{"compound": "hexagonal InN", "system": "(0001) biaxial strain, ε∥ = +2.4%, ε⊥ = 0", "method": "GFN1-xTB (tight binding)", "lowest optical phonon at the zone centre (negative if imaginary) [cm⁻¹]": 68.59}
{"compound": "WMoSe4", "system": "sheet", "method": "DFT (PBEsol)", "lowest optical phonon at the zone centre (negative if imaginary) [cm⁻¹]": 102.9}
{"compound": "Ti2Co3Ag", "space_group": "#166", "method": "MACE-MPA-0 (machine-learned potential)", "lowest optical phonon at the zone centre (negative if imaginary) [cm⁻¹]": -53.11}
{"compound": "Al3SbAs2", "space_group": "P3m1", "method": "DFT (PBE)", "lowest optical phonon at the zone centre (negative if imaginary) [cm⁻¹]": 53.21}
{"compound": "GaSb2", "space_group": "Pa-3", "method": "MACE-MPA-0 (machine-learned potential)", "lowest optical phonon at the zone centre (negative if imaginary) [cm⁻¹]": 23.55}
{"compound": "Ga2Al2GeO8", "space_group": "#12", "method": "DFT (PBEsol)", "lowest optical phonon at the zone centre (negative if imaginary) [cm⁻¹]": 151.7, "mean electronic relative permittivity": 3.587, "long-wavelength refractive index (mean over directions)": 1.894}
{"compound": "PtSn2", "space_group": "Fm-3m", "system": "on the lattice of PtAl2", "method": "PET-MAD-S 1.6 (machine-learned potential)", "lowest optical phonon at the zone centre (negative if imaginary) [cm⁻¹]": 235.8}
{"compound": "Hf3S5Te", "system": "sheet, +3% biaxial strain in its plane", "method": "PET-OMat-S+D3(BJ) (machine-learned potential)", "lowest optical phonon at the zone centre (negative if imaginary) [cm⁻¹]": 50.08}
{"compound": "ZrPt2CoSi4", "space_group": "#6", "method": "PET-OMat-S (machine-learned potential)", "lowest optical phonon at the zone centre (negative if imaginary) [cm⁻¹]": 51.07}
{"compound": "CuPt-type In0.5Ga0.5P", "method": "PET-OMat-S+D3(BJ) (machine-learned potential)", "lowest optical phonon at the zone centre (negative if imaginary) [cm⁻¹]": 53.34}
{"compound": "Mn2Ni4ZnSi", "space_group": "R-3m", "method": "SevenNet-l3i5 (machine-learned potential)", "lowest optical phonon at the zone centre (negative if imaginary) [cm⁻¹]": 88.21}
{"compound": "AuGaAl", "space_group": "F-43m", "method": "DFT (r2SCAN)", "lowest optical phonon at the zone centre (negative if imaginary) [cm⁻¹]": 162.2}